{"formula": "W", "sg": "Im-3m", "case": "randomly placed In atoms on W sites, 3.0 per 100 lattice sites", "xc": "r2SCAN on PBEsol geometries", "approximate W share of the projected DOS at the Fermi level [%]": 99, "approximate In share of the projected DOS at the Fermi level [%]": 1}